DFT results

Within harmonic transition-state theory on RPBE//rev-vdW-DF2, HCl(ads) → Cl(ads) + H(ads) on Rh(111) at 6.0 nm⁻² N precoverage (1.01 nm² of surface per periodic cell) (remark: the layer has a lower arrangement that the search missed; the layer rearranges into a lower form than its reference) is found to have a log10(k_1/s⁻¹), forward step, T = 200 °C of 13.0, a log10(k_1/s⁻¹), forward step, T = 300 °C of 13.1 and a log10(k_1/s⁻¹), forward step, T = 400 °C of 13.1.
OH-terminated MgO(111) (initial bridging hydroxyl density 13.1 nm⁻²) with HF adsorbed at a coverage of 6.6 nm⁻² (simulation cell with a 0.92 nm² cross-section parallel to the surface) was studied in HSE06//r²SCAN+rVV10 (remark: a rebuilt layer, which a real surface needn't reach), where its E_vac(modified) − E_vac(unmodified), each relative to the potential deep in the slab equals 2.20 eV.
Within transition-state theory with Eckart tunneling on ωB97M-V//ωB97X-D3(BJ), the gas-phase protolysis SiH3N(CH3)2 + N2H4 → SiH2(N(CH3)2)(NHNH2) + H2 (remark: this method missed its lab check on rates) is found to have a log10 P_rxn (per collision, T = 100 °C, high-pressure limit) of -23.7, a log10 P_rxn (per collision, T = 200 °C, high-pressure limit) of -20.1, a log10 P_rxn (per collision, T = 300 °C, high-pressure limit) of -17.6 and a log10 P_rxn (per collision, T = 400 °C, high-pressure limit) of -15.8.
Within HSE, missing oxygen atom in amorphous In-Ga-Zn oxide with In, Ga and Zn in the atomic ratio 3:1:2 (averaged over samples, E_F at the CBM, relative to ½O2) (remark: a learned potential made the glass; not checked against measurements) is found to have a formation energy at the most stable site in charge state +2 of 1.49 eV and a formation energy at the most stable site in charge state 0 of 2.34 eV.
A substitutional Te dopant in diamond cubic elemental silicon (defects of charge +2, ignoring scattering from mobile carriers) was studied in r²SCAN + T-matrix and Boltzmann transport (remark: this method missed its lab check on dopants that give free carriers), where its defect density required to reduce the lattice thermal conductivity by 10% at 300 K equals 2.9e+18 cm^-3 and its defect density required to reduce the lattice thermal conductivity by 50% at 300 K equals 6.3e+19 cm^-3.
The reaction HfCp(NMe2)3 → Hf(C5H5)(NMe2)2* + NMe2* (opening one of the surface's Si-O bonds; HfCp(NMe2)3 = (cyclopentadienyl)tris(dimethylamido)hafnium) on dried amorphous SiO2, with strained, exposed Si and 1.4 free OH per nm² (1.45 nm² cell) was studied in HSE06-D3(BJ)//r²SCAN+rVV10 (remark: r2SCAN+rVV10 missed its lab check on barriers; a lower path may exist; an unconfirmed saddle; one patch of a glass that a learned potential made; the slab has a lower form), where its ΔE_TS (vs. separated reactants) equals -2.37 eV.
Within ωB97M-V//ωB97X-D3(BJ), gaseous SiBr(NMe2)2 (name: bromobis(dimethylamido)silicon) is found to have a Si 3p character of the orbital vacated on vertical ionization of 34 %, a N 2p character of the orbital vacated on vertical ionization of 20 %, a Si 3s character of the orbital vacated on vertical ionization of 20 %, a Br 4p character of the orbital vacated on vertical ionization of 14 % and a root-mean-square radius of the orbital emptied on vertical ionisation of 2.0 Å.
Within r²SCAN+rVV10, wurtzite AlN with Er on 41.7% of the cation sites (stress-free, one quasi-random Al28Er20N48 cell) is found to have a stiffened longitudinal acoustic velocity along c of 6.17 km s⁻¹.
Within scalar-relativistic ωB97M-V, the Cr + Pt system (two neutral atoms in free space) (lowest-energy state found, zero impact parameter, as a function of c.m. collision energy) (remark: not checked against measurements) is found to have a distance of closest approach r_0 at E = 300 eV of 0.858 Å, a distance of closest approach r_0 at E = 1000 eV of 0.643 Å and a distance of closest approach r_0 at E = 3000 eV of 0.4632 Å.
a slab model of the cubic HfO2 (111) surface (Fm-3m, free-standing, 5 cation layers) (44 Å² surface cell, 4 H2O added to each of the top and bottom faces) was studied in one-shot HSE06 on r²SCAN+rVV10 orbitals and geometries (remark: not checked against measurements; the film left that phase as it relaxed, and what it became depends on the search; some molecules are loosely bound and turn easily; sensitive to the arrangement of H; the k-mesh can miss a band edge), where its ionization potential (IP) at the face with the higher vacuum level equals 6.21 eV and its surface ionization potential on the side where the vacuum level lies lower equals 6.14 eV.
Fe on Al's site at the antiphase boundary on (110) in RuAl (ruthenium monoaluminide) (space group Pm-3m, #221) (1/2[1-11] shift, after a sideways translation away from the ideal geometry) was studied in r²SCAN (remark: not checked against measurements), where its E_seg at the site nearest the fault plane, negative for binding equals 0.014 eV.
Within PBE0-D3(BJ)//ωB97X-D3(BJ), the gas-phase dissociative electron attachment e⁻ + CoF2(NH2) → CoF2 + NH2⁻ (remark: not checked against measurements) is found to have a thermochemical threshold at 0 K of 1.12 eV.
Within HSE06 on r²SCAN geometries (VASP), Sb on Ge's site at the extrinsic stacking fault on (111) in Ge (germanium) (space group Fd-3m, #227) (defect charge of +1) (remark: not checked against measurements) is found to have an E_seg at the site nearest the fault plane, negative for binding of -0.023 eV and a minimum segregation energy among sites near the fault, negative if attractive of -0.048 eV.
Within r²SCAN, a Zn atom (bonded to 4 O at 1.93 to 2.11 Å) in a-Ga-Zn-O (cation ratio Ga:Zn = 1:2) (melt-quench model no. 2, without defects) (remark: such values missed their lab check; a learned potential made the glass) is found to have a QCC C_Q for Zn-67 of 21.7 MHz and an EFG asymmetry parameter η of 0.38.
An interstitial Ru atom in Ta4N3 (tantalum nitride) (space group I4/mmm, #139) (chemically ordered alloy) was studied in optB86b-vdW on r²SCAN geometries (remark: not checked against measurements), where its solution energy of Ru relative to bulk Ru equals 5.75 eV.
Within r²SCAN+rVV10, an F atom (in C4HF6; bonded to C; F-C 1.31 Å; one of 2 alike) of reacted hexafluorobutadiene (turned into C4HF6 (with H from the slab, on Ru)) on Ru(0001) with one fcc-bound H atom per top-layer Ru atom (surface concentration Γ = 0.99 nm⁻²) (remark: other products may be lower) is found to have a height above the topmost non-hydrogen atom of the adsorbate-free surface of 3.5 Å.
Si at the Zr position in monoclinic zirconium oxide (charge 0, C1 symmetry, local vibrational mode: the highest of 3, mainly a stretch of O-Si) was studied in r²SCAN (remark: its lab check passed, but had no case like this; the structure may be metastable in r2SCAN), where its Δω_harm (²⁸Si→³⁰Si at defect Si) equals -9.1 cm^-1 and its harmonic wavenumber shift Δν for ¹⁸O-for-¹⁶O substitution at one oxygen atom 1.64 Å from the defect's silicon equals -26.0 cm^-1.
Rh adatom on a free-standing graphene monolayer with one missing C atom was studied in HSE06+rVV10 on r²SCAN+rVV10 geometries (remark: not checked against measurements; leaving the opening costs more), where its ΔE‡ for passage through the sheet, relative to the landing site equals 4.00 eV.
the cleavage of the Si–N bond of the silicon nitride cluster model SiF3-NHSi(OH)3 by HF in aqueous solution (associative pathway, 3 additional explicit waters, etchant concentration 1 mol/L) was studied in ωB97M-V/SMD//B3LYP-D4 (remark: this method missed its lab check), where its electronic energy of the reactant complex relative to the isolated reactants equals -36.8 kJ mol⁻¹, its TS1 electronic energy relative to infinitely separated reactants (Si-F bond forming, H transferring) equals -34.1 kJ mol⁻¹, its relative electronic energy of the first intermediate (adduct, separated reactants = 0) equals -75.9 kJ mol⁻¹, its electronic energy of the second saddle point (H transfer) relative to the separated-reactant asymptote equals -55.4 kJ mol⁻¹, its E_elec rel. to isolated reactants (2nd intermediate, adduct) equals -96.2 kJ mol⁻¹ and its electronic energy change from the separated reactants to the third transition state, in which a new Si–O bond is formed equals -86.2 kJ mol⁻¹.
the gas-phase dissociation MeOH → CH3 + OH (parent molecule: methanol) was studied in PBE0-D3(BJ)//ωB97X-D3(BJ) (remark: not checked against measurements), where its BDE(0 K) equals 3.80 eV.
Within HSE, oxygen interstitial in low-density a-InGaZnO4 with a density of 4.75 g cm⁻³ (peroxide site, bond lengths at q = 0: O(1)–Zn 1.92 Å, O(1)–In 2.20 Å, O(2)–In 2.14 and 2.31 Å) (remark: a learned potential made the glass; not checked against measurements, and a related check on crystals missed; the RPA puts such levels lower in energy; one site in one model; includes a lasting rearrangement of the glass) is found to have a charge-state transition level (2-/0) under the CBM of 0.75 eV.
the gas-phase ion-pair formation e⁻ + MoCpBr → MoCp⁺ + Br⁻ + e⁻ was studied in r²SCAN-D4//ωB97X-D3(BJ) (remark: not checked against measurements), where its thermochemical threshold at 0 K equals 7.28 eV.
the reaction SiCl4* → SiCl3* + Cl* on Si-terminated tetragonal MoSi2(112) precovered with 12.1 O per nm² (1.24 nm² cell) was studied in RPBE//rev-vdW-DF2 (remark: the surface itself rearranges; the layer has a lower arrangement that the search missed; may include a further rebuilding of the surface; the reactant is unbound in this method, so this means little), where its activation energy (E_a) relative to the adsorbed reactant state equals 1.36 eV.
the gas-phase reaction IrF5 + NH3 → IrF4(NH2) + HF was studied in r²SCAN-D4//PBE0-D3(BJ) (remark: not checked against measurements; a ground state's spin is unsure), where its reaction enthalpy at 298 K equals -102.7 kJ mol⁻¹.
wurtzite-structure Al0.75Sc0.25N with 6.25% cation-site occupancy by zirconium and 2.08% charge-compensating metal-site vacancies ((0001) film, ε_xx = ε_yy = +1%, single SQS cell (Al32Sc12Zr3N48)) was studied in GGA-PBEsol (remark: not checked against measurements), where its stiffened longitudinal acoustic velocity along c equals 8.24 km s⁻¹.
Pca2₁ Hf0.5Zr0.5O2 with 18.8% Bi on cation sites, compensated by vacancies on 4.69% of O sites (cell and ions relaxed to zero stress, single Hf13Zr13Bi6O61 SQS cell, single-domain state, 1 along the long axis, 3 along P measured from the fluorite phase) was studied in GGA-PBEsol (remark: not checked against measurements; the polar phase is strongly distorted), where its C11 equals 308 GPa, its C22 equals 277 GPa, its C33 equals 310 GPa, its C23 equals 121 GPa, its C13 equals 103 GPa and its C12 equals 132 GPa.
CH2NH on the silicon-terminated IrSi(011) surface, Miller index referred to axes b < a < c was studied in detailed balance with unit sticking on RPBE//rev-vdW-DF2 (remark: the same calculation in rev-vdW-DF2 missed its lab check on binding energies), where its log10(k_des/s⁻¹) at 200 °C equals 8.7, its log10(k_des/s⁻¹) at 300 °C equals 10.3 and its log10(k_des/s⁻¹) at 400 °C equals 11.4.
Within rev-vdW-DF2//PBE0-D3(BJ), the gas-phase reaction Al(C2H5)F2 → AlHF2 + C2H4 (remark: the same calculation in ωB97M-V missed its lab check on main-group barriers) is found to have an enthalpy of activation at 298 K for a single step of 145.9 kJ mol⁻¹.
Within r²SCAN+rVV10//rev-vdW-DF2, Mo((CH3)3CN)2(N(CH3)2)2 adsorbed on Mo(110) precovered with 3.4 N(CH3)2 per nm² (1.75 nm² of surface per periodic cell) (remark: the same calculation in rev-vdW-DF2 missed its lab check on clean surfaces) is found to have an adsorbate binding energy (negative = attractive) of -0.69 eV.
Within HSE, an interstitial Ag atom in 2H-tungsten disulphide (space group P63/mmc, #194) (remark: a lower state may be missing; a less sure level; may be too deep; less sure for a partly filled d or f shell; this method missed its lab check) is found to have a charge-state transition level (0/1+) referenced to the VBM of 1.40 eV and a charge-state transition level (0/1+) under the CBM of 0.19 eV.
Within HSE06 ΔSCF on r²SCAN geometries, the F–vacancy complex (F(O)–v(Si)) in sinoite (disilicon dinitride oxide) (charge -3, atom: Si with 1 F at 1.58 Å and 3 N at 1.72 to 1.73 Å, 1.6 Å from the defect) (remark: such values missed their lab check; the frozen core may make Si's shifts 10 to 20% too large) is found to have a Si 2p XPS chemical shift relative to the defect-free host of -1.19 eV.
Pca2₁ Hf0.5Zr0.5O2 with 12.5% Ga on cation sites, compensated by vacancies on 3.12% of O sites ((111) film, ε_xx = ε_yy = 0%, single SQS cell (Hf14Zr14Ga4O62)) was studied in r²SCAN+rVV10, where its ECN of Ga equals 5.1, its mean bond length around Ga equals 1.961 Å, its ECN of Hf equals 6.4, its mean bond length around Hf equals 2.117 Å, its ECN of Zr equals 6.4 and its mean bond length around Zr equals 2.130 Å.